monoclinic zirconium oxide, Ca_{Zr}-Ta_{Zr} associate, charge 0, spin 1/2, about C1 symmetry, nucleus: Zr with 7 O at 2.07 to 2.22 Å, 2.22 Å from the atom with the most spin by PBEsol on HSE06 geometries (remark: this charge is never the stable one) -> ⁹¹Zr quadrupole coupling constant CQ -29.2 MHz, spin density integrated over the atom's Voronoi cell -0.011 electrons